Calculated properties

A (100)-oriented surface of scandium tin telluride (Sc<sub>5</sub>SnTe<sub>5</sub>) (C2/m) (film 12.2 angstroms in thickness) was studied in r2SCAN+SOC, where its density of states within about 0.2 eV of the Fermi level equals 0.418 states/eV per atom.
Sc<sub>3</sub>Ru<sub>2</sub>IrAl<sub>3</sub> intermetallic (P-62m) was studied in rev-vdW-DF2, where its density of states within about 0.2 eV of the Fermi level equals 0.726 states/eV per atom.
A (110)-oriented surface of Y<sub>4</sub>ZnAl<sub>3</sub> intermetallic (P4/mmm) (film 7.5 angstroms in thickness) was studied in HSEsol (remark: doubtful), where its density of states within about 0.2 eV of the Fermi level equals 0.669 states/eV per atom.
A slab model of the (100) surface of ScGeO (~7 Å thick, indexed on the ordered crystal's axes, outermost Sc replaced by Bi) was studied in PBEsol, where its density of states within about 0.2 eV of the Fermi level equals 0.257 states/eV per atom.
Within LDA, a (11-20)-oriented surface of magnesium hafnium carbide (MgHf<sub>2</sub>C) (R-3m) (film 9.8 angstroms in thickness) is found to have a density of states within about 0.2 eV of the Fermi level of 0.742 states/eV per atom.
Within r2SCAN+SOC, the (100) surface of Ti2Ta2Zn (Fmmm) (5.2 Å film) is found to have a density of states within about 0.2 eV of the Fermi level of 1.208 states/eV per atom.
A (100)-oriented surface of Ta<sub>5</sub>Ru intermetallic (C2/m) (film 14.5 angstroms in thickness) was studied in r2SCAN, where its density of states within about 0.2 eV of the Fermi level equals 0.878 states/eV per atom.
Within HISS, a (10-10)-oriented surface of MgHf<sub>2</sub>Pt<sub>4</sub>Zn intermetallic (R-3m) (film 3.9 angstroms in thickness) is found to have a density of states within about 0.2 eV of the Fermi level of 0.341 states/eV per atom.
Within LDA, a (100)-oriented surface of barium palladium silicide (BaPdSi<sub>3</sub>) (I4mm) (film 4.4 angstroms in thickness) is found to have a density of states within about 0.2 eV of the Fermi level of 0.556 states/eV per atom.
A slab model of the (100) surface of YPd<sub>2</sub>Ga intermetallic (about 7 Å thick, with silicon in place of the outermost gallium) was studied in HISS (remark: doubtful: the average over energy may be far from the value at the Fermi level itself, and can even change the other way), where its density of states within about 0.2 eV of the Fermi level equals 0.385 states/eV per atom.
Within r2SCAN, a slab model of the (001) surface of Hf<sub>2</sub>Pd<sub>2</sub>Au intermetallic (~10 Å thick, indexed on the ordered crystal's axes, outermost Au replaced by Ag) is found to have a density of states within about 0.2 eV of the Fermi level of 0.728 states/eV per atom.
Within LDA, D019 Ti<sub>3</sub>Sn is found to have a density of states within about 0.2 eV of the Fermi level of 1.078 states/eV per atom.
The (100) surface of CaRuBN (P4/nmm) (7.1 Å film) was studied in r2SCAN, where its density of states within about 0.2 eV of the Fermi level equals 0.569 states/eV per atom.
Within vdW-DF-C09, Mg<sub>2</sub>LaY<sub>2</sub> intermetallic (Cmcm) is found to have a density of states within about 0.2 eV of the Fermi level of 1.207 states/eV per atom.
A slab model of the (11-20) surface of platinum zinc germanide (Pt<sub>2</sub>ZnGe<sub>2</sub>) (~9 Å thick, indexed on the ordered crystal's axes, outermost Pt replaced by Ag) was studied in PBEsol, where its density of states within about 0.2 eV of the Fermi level equals 0.388 states/eV per atom.
Within PBEsol, a (11-20)-oriented surface of La<sub>2</sub>Ni<sub>2</sub>GeSi (P-6m2) (film 8.1 angstroms in thickness) is found to have a density of states within about 0.2 eV of the Fermi level of 1.127 states/eV per atom.
Within r2SCAN, a (010)-oriented surface of TiNiAl<sub>6</sub> intermetallic (C2/m) (film 9.8 angstroms in thickness) is found to have a density of states within about 0.2 eV of the Fermi level of 0.532 states/eV per atom.
A (010)-oriented surface of zirconium titanium nitride (ZrTiN) (C2/m) (film 6.3 angstroms in thickness) was studied in PBEsol, where its density of states within about 0.2 eV of the Fermi level equals 0.959 states/eV per atom.
Within r2SCAN, a (100)-oriented surface of CoIn<sub>2</sub> intermetallic (Fddd) (film 3.9 angstroms in thickness) is found to have a density of states within about 0.2 eV of the Fermi level of 0.408 states/eV per atom and a largest spin moment on one atom of 1.679 μB.
Within HISS, titanium tin antimonide (Ti<sub>6</sub>SnSb<sub>2</sub>) (P-62m) is found to have a density of states within about 0.2 eV of the Fermi level of 0.325 states/eV per atom.
A nanosheet of titanium cobalt selenide (TiCo<sub>2</sub>Se<sub>3</sub>) (P2<sub>1</sub>/m) (1-layer) was studied in r2SCAN (remark: doubtful), where its density of states within about 0.2 eV of the Fermi level equals 0.338 states/eV per atom.
Within WC, the (010) surface of Nb2Sn3 (Cmce) (10.1 Å film) is found to have a density of states within about 0.2 eV of the Fermi level of 0.577 states/eV per atom.
TaW<sub>4</sub>Mo intermetallic (P-3m1) was studied in r2SCAN+D3(BJ)-ATM+SOC, where its density of states within about 0.2 eV of the Fermi level equals 0.345 states/eV per atom.
A (001) film of Ca4LaSe5 (about 15 Å thick ({100} on the underlying cubic axes), with Sr for the outermost Ca) was studied in HSEsol+SOC, where its density of states within about 0.2 eV of the Fermi level equals 0.127 states/eV per atom.